Relaxed structures from a DFT study of these cases:
- Fe on Ga's site with added H near the interface of Si3N4 on the polar faces of GaN
- Fe on Ga's site near the interface of Si3N4 on the polar faces of GaN

They can include metastable forms and reference structures, such as a clean host or a free molecule. Learned potentials proposed many of the starting structures, and made any amorphous part.

A periodic cell (FeGa74H21N146Si50, charge -2, net moment 1 μB), relaxed in r2SCAN:
292
Lattice="11.4786 0 0 -0.4415 11.4701 0 -0.2932 -0.2245 23.9293" pbc="T T T"
H 7.238 10.305 0.013
N 10.164 1.224 0.429
N 0.037 6.628 0.529
N 9.181 4.402 0.674
N 1.687 0.428 0.821
N 6.988 1.962 0.778
N 3.835 2.711 0.834
N 0.761 3.562 0.829
N 6.131 4.974 0.76
N 3.059 5.772 0.846
N 2.167 8.854 0.822
N 10.538 9.632 0.772
N 4.3 11.087 0.775
N 8.301 7.353 0.915
N 5.261 8.074 0.883
N 7.414 10.402 1.001
Ga 8.734 2.491 1.258
Ga 10.135 7.837 1.346
Ga 9.233 10.97 1.319
Ga 0.402 1.671 1.359
Ga 5.692 3.164 1.413
Ga 10.947 4.871 1.419
Ga 4.749 6.258 1.417
Ga 1.786 7.026 1.362
Ga 0.839 10.181 1.385
Ga 6.529 0.274 1.452
Ga 3.367 0.897 1.46
Ga 2.581 4.086 1.466
Ga 7.847 5.558 1.459
Ga 3.914 9.334 1.492
Ga 6.995 8.612 1.553
N 0.356 1.736 3.33
N 8.79 2.503 3.267
N 10.966 4.825 3.335
N 1.695 7.087 3.34
N 10.105 7.844 3.301
N 9.218 10.936 3.289
N 6.529 0.197 3.397
N 3.47 0.945 3.403
N 5.651 3.256 3.367
N 2.568 4.001 3.404
N 7.872 5.546 3.373
N 4.812 6.313 3.38
N 3.908 9.363 3.407
N 0.814 10.121 3.351
N 6.997 8.612 3.451
Ga 1.677 0.444 4
Ga 10.089 1.234 3.994
Ga 7.012 1.993 3.972
Ga 3.898 2.731 4.034
Ga 0.8 3.503 4.004
Ga 9.209 4.264 3.988
Ga 6.102 5.027 4.024
Ga 3.021 5.805 3.991
Ga -0.052 6.597 4.009
Ga 8.348 7.335 4.012
Ga 2.118 8.86 4.025
Ga 10.53 9.646 3.981
Ga 7.456 10.425 4.01
Ga 5.227 8.082 4.06
Ga 4.341 11.155 4.062
N 10.094 1.222 5.95
N 7.006 1.985 5.938
N 9.215 4.274 5.937
N -0.059 6.575 5.946
N 8.334 7.34 5.942
N 10.53 9.646 5.927
N 1.686 0.453 5.963
N 3.902 2.74 5.982
N 0.811 3.505 5.957
N 6.114 5.03 5.963
N 3.022 5.802 5.95
N 5.224 8.094 5.99
N 2.129 8.872 5.966
N 7.448 10.41 5.951
N 4.339 11.158 6.002
Ga 6.561 0.203 6.609
Ga 3.439 0.961 6.633
Ga 0.376 1.724 6.633
Ga 8.768 2.487 6.594
Ga 5.674 3.242 6.6
Ga 2.575 4.021 6.607
Ga 10.982 4.79 6.595
Ga 7.886 5.555 6.569
Ga 4.784 6.3 6.605
Ga 1.71 7.087 6.597
Ga 10.102 7.873 6.59
Ga 7.005 8.625 6.58
Ga 3.889 9.368 6.621
Ga 9.216 10.904 6.633
Ga 0.801 10.145 6.658
N 8.761 2.503 8.545
N 10.999 4.791 8.549
N 7.876 5.567 8.505
N 1.722 7.091 8.539
N 10.098 7.87 8.5
N 6.995 8.628 8.522
N 6.535 0.198 8.569
N 3.445 0.977 8.589
N 0.389 1.726 8.607
N 5.668 3.242 8.552
N 2.579 4.022 8.567
N 4.788 6.292 8.552
N 3.902 9.354 8.561
N 0.853 10.151 8.598
N 9.184 10.918 8.556
Ga 9.209 4.304 9.125
Ga -0.063 6.624 9.127
Ga 8.352 7.367 9.11
Ga 5.243 8.087 9.143
Ga 10.083 1.195 9.191
Ga 6.999 1.978 9.188
Ga 3.9 2.755 9.218
Ga 0.83 3.51 9.242
Ga 6.132 5.023 9.156
Ga 3.011 5.807 9.2
Ga 2.123 8.872 9.228
Ga 7.461 10.403 9.183
Ga 4.315 11.144 9.174
Ga 1.697 0.423 9.29
Fe 10.54 9.618 9.368
N 8.363 7.396 11.038
N 10.07 1.258 11.138
N 9.203 4.351 11.055
N 6.153 5.002 11.109
N -0.054 6.655 11.059
N 5.257 8.057 11.085
N 4.287 11.103 11.121
N 6.999 1.967 11.164
N 3.909 2.775 11.185
N 0.832 3.54 11.245
N 3.011 5.812 11.151
N 2.155 8.847 11.198
N 7.447 10.402 11.161
N 1.744 0.452 11.303
N 10.59 9.801 11.465
Ga 10.965 4.887 11.641
Ga 6.497 0.153 11.711
Ga 8.783 2.571 11.694
Ga 7.886 5.642 11.706
Ga 4.804 6.262 11.701
Ga 10.114 7.95 11.726
Ga 7.015 8.601 11.702
Ga 3.939 9.289 11.75
Ga 3.518 0.982 11.841
Ga 5.688 3.238 11.776
Ga 1.678 7.068 11.813
Ga 0.352 1.722 11.854
Ga 2.603 4.065 11.92
Ga 9.155 11.006 11.869
Ga 0.935 10.123 12.041
H 0.19 1.554 13.397
N 6.097 -0.052 13.539
H 3.954 1.192 13.488
N 8.94 2.952 13.556
N 10.797 5.197 13.586
N 8.08 5.774 13.634
N 5.007 6.105 13.604
N 10 7.804 13.638
N 6.989 8.277 13.598
N 1.407 7.128 13.748
N 2.95 4.268 13.803
N 4.068 8.673 13.757
N 5.582 3.159 13.851
N 9.001 0.013 13.963
H -0.011 4.529 13.991
N 1.608 9.819 13.992
H 6.55 3.387 14.099
Si 9.15 4.571 14.075
Si 8.406 7.414 14.145
H 4.274 9.615 14.125
Si 5.501 7.608 14.193
Si 4.562 4.645 14.344
Si -0.215 6.832 14.262
H 0.438 2.657 14.444
Si 5.504 1.297 14.504
Si 2.396 8.331 14.488
H 9.305 10.976 14.482
Si 6.939 11.185 14.626
Si 8.798 1.715 14.714
N 0.55 3.385 15.158
N 7.2 1.38 15.258
Si 2.174 3.892 15.264
Si 0.902 10.588 15.265
N 1.51 0.799 15.508
N 9.204 4.33 15.747
N 10.673 10.628 15.683
N 3.364 2.718 15.846
N 4.628 0.42 15.905
N 10.075 1.831 15.916
N 5.697 7.636 15.91
N 8.471 7.854 15.859
N 6.581 10.167 15.931
N -0.383 6.781 16.019
N 4.709 4.817 16.082
Si 10.607 3.45 16.168
N 2.806 8.027 16.184
Si -0.12 0.796 16.271
Si 3.011 1.157 16.283
H 9.056 5.126 16.353
N 1.954 5.239 16.401
Si 7.039 8.583 16.437
Si 9.809 7.579 16.895
Si 4.38 7.913 16.905
N 1.295 10.029 16.915
Si 5.26 10.851 16.913
H 6.396 2.019 17.027
Si 4.539 3.323 16.968
Si 3.453 5.378 17.198
Si 0.501 5.741 17.15
Si -0.361 10.194 17.304
N 4.253 9.558 17.545
N 11.069 4.199 17.61
Si 2.515 9.154 17.606
N 5.693 2.337 17.704
H 6.814 6.037 17.831
N 2.584 1.341 17.93
N 10.309 8.907 17.943
N -0.152 0.312 18
N 9.4 6.429 18.088
N 4.072 6.679 18.102
N 6.856 0.108 18.17
N 3.503 3.986 18.193
N 7.09 8.756 18.153
H 2.03 0.605 18.341
H 8.747 2.128 18.623
N 0.609 6.734 18.589
Si 7.928 5.984 18.79
Si 2.671 2.721 18.931
Si 7.372 10.349 18.877
Si 10.059 3.876 19.046
Si 5.918 1.264 19.14
N 9.635 2.196 19.117
N 8.352 4.417 19.328
N 2.11 8.835 19.339
Si 10.361 0.678 19.416
Si 10.569 6.502 19.372
N 8.979 10.662 19.502
Si 10.111 9.287 19.645
Si 6.504 8.116 19.718
Si 4.28 6.263 19.823
N 4.977 -0.072 19.945
Si 1.608 7.254 19.942
N 1.295 3.018 19.954
N 3.807 2.293 20.121
N 10.926 4.965 20.071
N 5.429 4.89 20.161
N 7.5 6.85 20.244
N 2.569 5.846 20.27
N 9.901 7.761 20.317
N 4.897 7.911 20.273
N 6.638 9.745 20.314
N 6.398 2.465 20.357
Si 7.115 4.028 20.432
N 2.143 0.308 20.505
Si 1.121 4.64 20.61
N -0.027 9.88 20.597
Si 1.72 10.053 20.583
Si 3.776 0.732 20.793
Si 4.895 3.357 20.752
Si 4.782 9.731 20.801
Si 1.129 1.589 21.047
N 10.99 0.928 21.12
H -0.385 10.698 21.108
Si 8.696 7.361 21.47
H 0.17 8.22 21.517
N 0.708 7.355 21.553
N 3.139 9.868 21.672
Si 7.26 10.09 21.914
N 8.362 0.279 22.138
N 7.364 4.292 22.166
N 0.772 4.819 22.315
N 8.204 8.739 22.308
N 4.518 3.627 22.408
N 9.547 6.017 22.353
N 5.528 10.142 22.398
H 7.569 0.813 22.515
N 4.079 0.931 22.467
Si 9.81 1.245 22.505
N 1.676 2.295 22.526
N 10.122 3.026 22.508
H 5.496 6.105 22.554
Si -0.16 6.23 22.651
Si 8.969 4.386 22.835
Si 5.788 4.71 22.946
Si 3.427 2.397 23.046
Si 0.378 3.342 23.041
Si 4.05 10.821 22.962
H 1.932 8.63 23.73
H 10.179 9.397 23.68
H 7.951 7.279 23.834
H 5.001 7.902 23.793

A periodic cell (FeGa74H21N146Si50, charge -1), relaxed in r2SCAN:
292
Lattice="11.4786 0 0 -0.4415 11.4701 0 -0.2932 -0.2245 23.9293" pbc="T T T"
H 7.227 10.306 0.013
N 10.16 1.227 0.438
N 0.033 6.623 0.537
N 9.182 4.399 0.681
N 1.686 0.428 0.823
N 6.991 1.96 0.789
N 3.838 2.708 0.838
N 0.763 3.56 0.833
N 6.13 4.973 0.763
N 2.168 8.852 0.819
N 10.538 9.631 0.769
N 4.301 11.087 0.779
N 3.058 5.769 0.852
N 8.299 7.349 0.916
N 5.26 8.073 0.885
N 7.413 10.401 1
Ga 8.735 2.492 1.257
Ga 10.132 7.835 1.339
Ga 9.229 10.966 1.31
Ga 0.404 1.671 1.361
Ga 5.692 3.164 1.413
Ga 10.949 4.866 1.418
Ga 4.749 6.256 1.416
Ga 1.786 7.024 1.36
Ga 0.842 10.179 1.378
Ga 6.527 0.27 1.453
Ga 3.367 0.895 1.459
Ga 2.583 4.082 1.467
Ga 7.845 5.554 1.459
Ga 6.994 8.611 1.55
Ga 3.914 9.333 1.492
N 0.356 1.732 3.332
N 8.795 2.496 3.267
N 10.966 4.821 3.332
N 1.696 7.085 3.338
N 10.104 7.837 3.292
N 0.816 10.118 3.343
N 9.218 10.933 3.28
N 6.531 0.192 3.399
N 3.47 0.941 3.404
N 5.652 3.253 3.369
N 2.569 3.997 3.406
N 7.873 5.539 3.373
N 4.814 6.311 3.381
N 6.997 8.609 3.448
N 3.907 9.36 3.407
Ga 1.678 0.438 4
Ga 10.092 1.225 3.997
Ga 7.013 1.989 3.969
Ga 3.898 2.726 4.034
Ga 0.801 3.499 4.002
Ga 9.21 4.259 3.985
Ga 6.101 5.024 4.023
Ga 3.022 5.803 3.988
Ga -0.05 6.594 4.005
Ga 8.347 7.329 4.006
Ga 2.116 8.858 4.024
Ga 10.531 9.641 3.964
Ga 7.458 10.421 4.008
Ga 5.228 8.08 4.059
Ga 4.342 11.151 4.062
N 7.009 1.98 5.933
N 9.215 4.265 5.931
N 3.022 5.799 5.946
N -0.058 6.569 5.936
N 8.331 7.335 5.932
N 10.526 9.636 5.898
N 7.456 10.407 5.95
N 1.682 0.442 5.962
N 10.094 1.208 5.952
N 3.901 2.733 5.981
N 0.809 3.5 5.954
N 6.113 5.025 5.961
N 5.221 8.092 5.989
N 2.123 8.872 5.964
N 4.343 11.154 6.001
Ga 6.566 0.196 6.604
Ga 3.436 0.952 6.631
Ga 0.377 1.717 6.633
Ga 8.771 2.477 6.593
Ga 5.674 3.235 6.597
Ga 2.575 4.018 6.603
Ga 10.982 4.788 6.59
Ga 7.888 5.551 6.563
Ga 4.783 6.296 6.601
Ga 1.707 7.084 6.593
Ga 10.102 7.874 6.583
Ga 7.005 8.62 6.575
Ga 3.882 9.365 6.617
Ga 9.233 10.88 6.638
Ga 0.777 10.131 6.659
N 8.772 2.482 8.542
N 5.67 3.233 8.547
N 10.998 4.796 8.54
N 7.886 5.566 8.498
N 4.788 6.288 8.546
N 1.72 7.088 8.533
N 10.113 7.921 8.481
N 6.992 8.624 8.516
N 6.558 0.186 8.564
N 3.435 0.957 8.585
N 0.393 1.727 8.603
N 2.58 4.019 8.559
N 3.879 9.355 8.556
N 0.753 10.123 8.605
N 9.257 10.857 8.571
Ga 9.212 4.295 9.119
Ga -0.075 6.64 9.112
Ga 8.371 7.376 9.095
Ga 5.235 8.087 9.137
Ga 10.101 1.167 9.197
Ga 7.004 1.973 9.186
Ga 3.894 2.744 9.212
Ga 0.831 3.513 9.237
Ga 6.136 5.022 9.151
Ga 3.009 5.806 9.196
Ga 2.094 8.876 9.223
Ga 7.489 10.391 9.181
Ga 4.321 11.139 9.171
Ga 1.673 0.398 9.289
Fe 10.528 9.626 9.509
N 9.204 4.355 11.047
N -0.056 6.664 11.047
N 8.364 7.403 11.024
N 10.07 1.264 11.14
N 6.153 5.003 11.102
N 3.01 5.817 11.145
N 5.255 8.059 11.077
N 4.291 11.103 11.113
N 7 1.969 11.157
N 3.908 2.777 11.173
N 0.832 3.546 11.236
N 2.144 8.858 11.193
N 7.455 10.406 11.161
N 1.744 0.455 11.291
N 10.592 9.836 11.485
Ga 10.966 4.894 11.634
Ga 6.497 0.156 11.708
Ga 8.783 2.578 11.691
Ga 7.887 5.647 11.698
Ga 4.804 6.263 11.698
Ga 10.111 7.95 11.731
Ga 7.013 8.603 11.696
Ga 3.935 9.29 11.742
Ga 3.517 0.984 11.842
Ga 5.684 3.237 11.768
Ga 1.677 7.074 11.809
Ga 0.356 1.726 11.851
Ga 2.604 4.068 11.916
Ga 9.148 11.03 11.904
Ga 0.944 10.142 12.064
H 0.209 1.558 13.393
N 6.102 -0.029 13.539
H 3.893 1.169 13.457
N 8.939 2.956 13.552
N 10.8 5.203 13.578
N 8.084 5.78 13.623
N 5.012 6.104 13.599
N 10.001 7.813 13.634
N 6.989 8.281 13.591
N 1.407 7.136 13.742
N 4.068 8.676 13.748
N 2.949 4.272 13.798
N 5.578 3.149 13.85
N 9.009 0.016 13.963
H -0.009 4.534 13.985
N 1.611 9.826 13.996
H 6.548 3.384 14.09
Si 9.152 4.577 14.07
Si 8.406 7.419 14.142
H 4.274 9.617 14.12
Si 5.501 7.609 14.189
Si 4.559 4.647 14.345
Si -0.213 6.837 14.261
H 0.439 2.662 14.444
Si 5.539 1.312 14.527
Si 2.397 8.335 14.488
H 9.311 10.981 14.49
Si 6.945 11.187 14.627
Si 8.807 1.723 14.717
N 0.549 3.394 15.155
N 7.215 1.384 15.268
Si 2.173 3.898 15.263
Si 0.9 10.594 15.27
N 1.51 0.804 15.513
N 9.206 4.336 15.741
N 10.671 10.634 15.688
N 3.364 2.726 15.845
N 4.636 0.435 15.9
N 10.079 1.837 15.918
N 5.696 7.642 15.906
N 8.471 7.856 15.856
N 6.583 10.171 15.929
N -0.383 6.785 16.016
N 4.709 4.822 16.082
Si 10.609 3.458 16.168
N 2.807 8.031 16.181
Si -0.118 0.801 16.279
Si 3.013 1.165 16.281
H 9.05 5.128 16.351
N 1.954 5.245 16.399
Si 7.039 8.585 16.437
Si 9.807 7.581 16.894
Si 4.38 7.918 16.904
N 1.292 10.029 16.917
Si 5.262 10.856 16.913
H 6.403 2.032 17.04
Si 4.538 3.329 16.972
Si 3.452 5.383 17.199
Si 0.501 5.746 17.151
Si -0.363 10.196 17.308
N 4.252 9.565 17.541
N 11.069 4.203 17.612
Si 2.514 9.157 17.607
N 5.692 2.343 17.711
H 6.811 6.038 17.834
N 2.591 1.343 17.931
N 10.305 8.909 17.945
N -0.151 0.314 18.008
N 9.398 6.431 18.087
N 4.071 6.684 18.103
N 6.856 0.111 18.172
N 3.5 3.99 18.195
N 7.088 8.758 18.152
H 2.039 0.604 18.341
H 8.745 2.129 18.644
N 0.607 6.737 18.591
Si 7.927 5.984 18.791
Si 2.671 2.723 18.934
Si 7.372 10.351 18.879
Si 10.06 3.877 19.049
Si 5.917 1.265 19.144
N 9.637 2.197 19.128
N 8.353 4.418 19.332
N 2.111 8.837 19.343
Si 10.359 0.678 19.423
Si 10.567 6.503 19.371
N 8.978 10.662 19.509
Si 10.11 9.287 19.647
Si 6.503 8.117 19.718
Si 4.279 6.266 19.824
Si 1.606 7.256 19.945
N 4.977 -0.071 19.95
N 1.293 3.017 19.96
N 3.805 2.295 20.127
N 10.925 4.968 20.075
N 5.428 4.892 20.167
N 7.499 6.851 20.245
N 2.567 5.848 20.273
N 9.901 7.76 20.32
N 4.896 7.913 20.275
N 6.638 9.746 20.316
N 6.397 2.466 20.363
Si 7.114 4.03 20.434
N 2.142 0.309 20.51
Si 1.121 4.642 20.611
N -0.027 9.88 20.602
Si 1.719 10.053 20.587
Si 3.776 0.734 20.796
Si 4.894 3.359 20.755
Si 4.781 9.73 20.803
N 10.989 0.927 21.137
Si 1.13 1.589 21.053
H -0.386 10.696 21.114
Si 8.694 7.362 21.469
H 0.166 8.222 21.524
N 0.706 7.358 21.564
N 3.139 9.868 21.679
Si 7.261 10.087 21.915
N 8.363 0.278 22.146
N 7.364 4.291 22.172
N 0.773 4.82 22.319
N 8.205 8.738 22.315
N 4.518 3.628 22.414
N 9.546 6.017 22.36
N 5.53 10.141 22.403
H 7.567 0.809 22.519
N 4.079 0.932 22.472
Si 9.804 1.252 22.503
N 1.677 2.295 22.534
N 10.122 3.027 22.517
H 5.499 6.11 22.563
Si -0.163 6.228 22.651
Si 8.969 4.386 22.837
Si 5.787 4.712 22.946
Si 3.429 2.397 23.048
Si 0.382 3.344 23.043
Si 4.051 10.821 22.962
H 1.937 8.625 23.727
H 10.173 9.392 23.678
H 7.949 7.272 23.835
H 5 7.9 23.795

A periodic cell (FeGa74H21N146Si50, net moment 1 μB), relaxed in r2SCAN:
292
Lattice="11.4786 0 0 -0.4415 11.4701 0 -0.2932 -0.2245 23.9293" pbc="T T T"
H 7.245 10.3 0.022
N 10.161 1.231 0.444
N 0.034 6.628 0.544
N 9.184 4.403 0.687
N 1.687 0.432 0.839
N 6.994 1.965 0.798
N 3.84 2.713 0.839
N 0.763 3.566 0.837
N 6.133 4.979 0.765
N 2.169 8.855 0.828
N 10.54 9.634 0.781
N 4.304 11.091 0.781
N 3.059 5.775 0.863
N 8.305 7.354 0.926
N 5.266 8.077 0.892
N 7.419 10.403 1.011
Ga 8.739 2.497 1.252
Ga 10.136 7.839 1.346
Ga 9.233 10.972 1.315
Ga 6.53 0.272 1.448
Ga 0.404 1.678 1.359
Ga 5.693 3.17 1.409
Ga 10.951 4.874 1.42
Ga 4.753 6.26 1.413
Ga 1.785 7.028 1.363
Ga 0.843 10.182 1.382
Ga 3.374 0.901 1.454
Ga 2.584 4.085 1.465
Ga 7.847 5.559 1.46
Ga 3.919 9.337 1.49
Ga 7 8.614 1.558
N 0.356 1.74 3.337
N 8.798 2.502 3.271
N 10.968 4.831 3.34
N 1.694 7.088 3.349
N 10.107 7.845 3.308
N 9.222 10.936 3.295
N 6.535 0.195 3.401
N 3.476 0.947 3.404
N 5.656 3.259 3.369
N 2.571 4.001 3.407
N 7.876 5.548 3.38
N 4.816 6.315 3.383
N 3.912 9.363 3.409
N 0.818 10.122 3.356
N 7.004 8.611 3.462
Ga 1.683 0.449 3.985
Ga 10.093 1.234 3.992
Ga 7.014 1.994 3.96
Ga 3.902 2.733 4.028
Ga 0.804 3.508 3.998
Ga 9.212 4.265 3.983
Ga 6.103 5.028 4.02
Ga 3.026 5.805 3.982
Ga -0.051 6.602 4.015
Ga 8.353 7.334 4.015
Ga 2.124 8.86 4.017
Ga 10.534 9.646 3.97
Ga 7.459 10.426 4.006
Ga 5.23 8.082 4.056
Ga 4.345 11.156 4.055
N 7.01 1.985 5.932
N 9.216 4.271 5.935
N 3.022 5.803 5.946
N 10.534 9.646 5.928
N 1.69 0.458 5.957
N 10.095 1.217 5.96
N 3.904 2.742 5.978
N 0.809 3.509 5.954
N 6.116 5.031 5.961
N -0.066 6.583 5.963
N 8.345 7.343 5.956
N 5.228 8.093 5.989
N 2.134 8.872 5.964
N 7.458 10.411 5.96
N 4.345 11.158 5.998
Ga 6.562 0.206 6.6
Ga 3.448 0.964 6.622
Ga 0.382 1.73 6.624
Ga 8.765 2.488 6.587
Ga 5.675 3.242 6.593
Ga 2.578 4.022 6.6
Ga 10.98 4.789 6.591
Ga 7.886 5.551 6.564
Ga 4.785 6.297 6.599
Ga 1.715 7.085 6.592
Ga 10.104 7.881 6.595
Ga 7.004 8.622 6.576
Ga 3.896 9.369 6.612
Ga 0.817 10.15 6.618
Ga 9.223 10.902 6.611
N 8.765 2.487 8.54
N 5.671 3.235 8.544
N 10.992 4.797 8.543
N 7.882 5.563 8.5
N 4.788 6.285 8.546
N 1.719 7.09 8.533
N 6.993 8.622 8.518
N 6.551 0.191 8.561
N 3.449 0.969 8.576
N 0.391 1.727 8.597
N 2.578 4.018 8.558
N 10.102 7.925 8.55
N 3.897 9.354 8.55
N 0.833 10.148 8.581
N 9.221 10.88 8.585
Ga 9.207 4.298 9.129
Ga -0.052 6.612 9.139
Ga 8.332 7.357 9.121
Ga 5.233 8.078 9.141
Ga 10.096 1.216 9.202
Ga 6.995 1.975 9.19
Ga 3.899 2.751 9.217
Ga 0.834 3.515 9.243
Ga 6.13 5.016 9.158
Ga 3.013 5.799 9.199
Ga 2.137 8.86 9.223
Ga 7.441 10.386 9.195
Ga 4.318 11.14 9.176
Ga 1.708 0.439 9.284
Fe 10.55 9.675 9.282
N 8.341 7.376 11.034
N 10.062 1.243 11.138
N 9.198 4.34 11.052
N 6.141 4.985 11.108
N 3.003 5.803 11.144
N -0.061 6.638 11.056
N 5.244 8.046 11.077
N 4.276 11.094 11.112
N 6.993 1.96 11.158
N 3.896 2.759 11.172
N 0.826 3.529 11.239
N 2.146 8.835 11.179
N 7.424 10.393 11.159
N 1.719 0.432 11.265
N 10.548 9.753 11.311
Ga 6.474 0.155 11.716
Ga 8.773 2.565 11.699
Ga 10.96 4.87 11.652
Ga 7.871 5.623 11.716
Ga 4.796 6.251 11.705
Ga 10.088 7.907 11.719
Ga 6.996 8.586 11.704
Ga 5.668 3.218 11.776
Ga 1.674 7.053 11.816
Ga 3.931 9.283 11.751
Ga 3.49 0.966 11.863
Ga 0.35 1.711 11.854
Ga 2.603 4.053 11.924
Ga 9.123 10.998 11.867
Ga 0.925 10.107 12.005
H 3.768 1.121 13.445
H 0.209 1.517 13.391
N 6.1 -0.01 13.548
N 8.944 2.949 13.551
N 10.793 5.2 13.584
N 8.082 5.775 13.632
N 5.012 6.099 13.601
N 9.997 7.821 13.622
N 6.983 8.28 13.593
N 1.402 7.124 13.738
N 4.059 8.678 13.743
N 2.951 4.271 13.798
N 9.022 -0.009 13.934
N 5.578 3.131 13.864
H -0.014 4.536 14.002
N 1.569 9.813 13.959
H 6.55 3.379 14.087
Si 9.15 4.572 14.081
Si 8.402 7.419 14.146
H 4.264 9.615 14.125
Si 5.495 7.606 14.195
Si -0.219 6.837 14.261
Si 4.556 4.645 14.355
H 0.445 2.656 14.45
Si 2.384 8.333 14.48
H 9.321 10.962 14.479
Si 5.593 1.322 14.573
Si 6.957 11.169 14.618
Si 8.832 1.71 14.711
N 0.55 3.395 15.15
N 7.252 1.369 15.278
Si 2.174 3.899 15.266
Si 0.893 10.593 15.252
N 1.518 0.8 15.505
N 9.203 4.325 15.748
N 10.668 10.638 15.678
N 3.366 2.731 15.848
N 4.653 0.449 15.904
N 10.094 1.831 15.909
N 5.694 7.642 15.906
N 8.47 7.856 15.854
N 6.588 10.167 15.927
N -0.387 6.786 16.012
N 4.709 4.825 16.086
Si 10.612 3.455 16.173
N 2.804 8.036 16.169
Si -0.106 0.799 16.281
Si 3.018 1.169 16.279
H 9.045 5.115 16.36
N 1.953 5.249 16.396
Si 7.039 8.581 16.441
Si 9.806 7.58 16.897
Si 4.375 7.92 16.901
N 1.289 10.023 16.896
Si 5.27 10.857 16.918
Si 4.537 3.333 16.98
H 6.422 2.052 17.062
Si 3.448 5.386 17.201
Si 0.501 5.747 17.151
Si -0.364 10.192 17.299
N 4.248 9.569 17.532
N 11.074 4.203 17.613
Si 2.511 9.161 17.602
N 5.695 2.352 17.719
H 6.811 6.038 17.838
N 2.592 1.344 17.928
N 10.304 8.909 17.941
N -0.145 0.31 18.004
N 9.397 6.429 18.087
N 4.064 6.69 18.101
N 6.855 0.112 18.173
N 3.496 3.994 18.197
N 7.088 8.759 18.154
H 2.048 0.603 18.343
N 0.606 6.741 18.588
H 8.743 2.131 18.654
Si 7.927 5.983 18.795
Si 2.671 2.723 18.936
Si 7.373 10.353 18.881
N 9.644 2.198 19.122
Si 10.063 3.879 19.052
Si 5.916 1.267 19.151
N 8.356 4.418 19.336
N 2.108 8.843 19.337
Si 10.363 0.677 19.42
Si 10.567 6.505 19.372
N 8.98 10.664 19.506
Si 10.112 9.289 19.645
Si 6.504 8.117 19.72
Si 4.278 6.269 19.825
Si 1.606 7.261 19.942
N 4.978 -0.072 19.953
N 1.297 3.02 19.965
N 3.812 2.294 20.123
N 10.929 4.97 20.076
N 5.429 4.894 20.168
N 7.5 6.853 20.249
N 2.566 5.853 20.273
N 9.901 7.763 20.319
N 4.896 7.916 20.274
N 6.641 9.747 20.319
N 6.401 2.466 20.369
Si 7.117 4.03 20.437
N 2.143 0.312 20.51
Si 1.125 4.646 20.613
N -0.027 9.882 20.6
Si 1.719 10.057 20.585
Si 3.777 0.734 20.797
Si 4.896 3.361 20.756
Si 4.782 9.729 20.805
N 10.989 0.93 21.137
Si 1.131 1.591 21.056
H -0.387 10.695 21.116
Si 8.696 7.365 21.472
H 0.166 8.227 21.523
N 0.706 7.362 21.564
N 3.139 9.87 21.679
Si 7.262 10.088 21.918
N 8.364 0.28 22.148
N 7.365 4.295 22.176
N 0.775 4.824 22.323
N 8.207 8.74 22.322
N 4.518 3.632 22.415
N 9.548 6.021 22.365
N 5.532 10.141 22.406
H 7.564 0.819 22.502
N 4.079 0.934 22.474
Si 9.804 1.254 22.5
N 1.676 2.296 22.539
N 10.122 3.029 22.521
H 5.497 6.116 22.565
Si -0.161 6.233 22.65
Si 8.97 4.391 22.839
Si 5.788 4.718 22.944
Si 3.429 2.401 23.047
Si 0.382 3.348 23.044
Si 4.053 10.822 22.96
H 1.934 8.628 23.735
H 10.174 9.394 23.689
H 7.957 7.283 23.845
H 5.012 7.907 23.802
